First-principles data

Cd₂AsCl (R3m), +2.4% biaxial strain in (0001), no Poisson relaxation / WC / lowest q = 0 optical phonon frequency ν_opt (minus sign if imaginary): 18.59 cm-1
Co2CuAg (P3m1) / PET-OMat-S (machine-learned potential) / lowest q = 0 optical phonon frequency ν_opt (minus sign if imaginary): 60.79 cm-1
CaIn₂ (Fd3̄m) / PET-OMat-S (machine-learned potential) / lowest q = 0 optical phonon frequency ν_opt (minus sign if imaginary): 30.62 cm-1
TiO₂-II, ε_[001] = +1.6%, uniaxial / MACE-MPA-0 (machine-learned potential) / lowest q = 0 optical phonon frequency ν_opt (minus sign if imaginary): 99.65 cm-1
A15 V₃Si (Pm3̄n), +0.5% (111) biaxial strain / DFT (r2SCAN) / lowest q = 0 optical phonon frequency ν_opt (minus sign if imaginary): 95.95 cm-1
BaCaFeH₆ (F4̄3m) / DFT (PBEsol) / lowest q = 0 optical phonon frequency ν_opt (minus sign if imaginary): 134.6 cm-1
YLuSi2O7 (C2) / DFT (PBEsol) / lowest q = 0 optical phonon frequency ν_opt (minus sign if imaginary): 99.63 cm-1
In3P2Sb (P3m1) / PET-OMAD-S (machine-learned potential) / lowest q = 0 optical phonon frequency ν_opt (minus sign if imaginary): 38.45 cm-1